| Crystal | Space group | System | Method | Work function φ [eV] |
|---|---|---|---|---|
| RaPd2P2 | P4/mmm | (111) surface | r2SCAN | 3.8 |